Computed values

| compound | space group | system | functional | electronic contribution to the dielectric constant as entered in AMSET |
|---|---|---|---|---|
| orthorhombic BaIn2Te4 | Cccm, no. 66 | - | perturbation theory (r²SCAN) | 7.5 |
| tetragonal Ag2MgGeTe4 | I-4, no. 82 | temperature: 900, bands: hse06, carriers: electrons, doping: 19 | perturbation theory (r²SCAN) | 9.8 |
| monoclinic Cu2InAlSe2S2 | C2, no. 5 | - | perturbation theory (r²SCAN) | 7.7 |
| cubic Na3TeF | Pm-3m, no. 221 | temperature: 900, bands: hse06, carriers: holes, doping: 19 | perturbation theory (r²SCAN) | 3.7 |
| tetragonal CuGa3As2Se2 | P-4m2, no. 115 | - | perturbation theory (r²SCAN) | 11.1 |
| wakefieldite (yttrium orthovanadate) | - | temperature: 900, bands: hse06, carriers: electrons, doping: 19 | perturbation theory (r²SCAN) | 4.0 |
| hexagonal ordered In0.25Ga0.75Se | P6_3mc, no. 186 | - | perturbation theory (r²SCAN) | 6.5 |
| tetragonal AgCdAlTe3 | I-42d, no. 122 | temperature: 600, bands: hse06, carriers: electrons, doping: 19 | perturbation theory (r²SCAN) | 7.6 |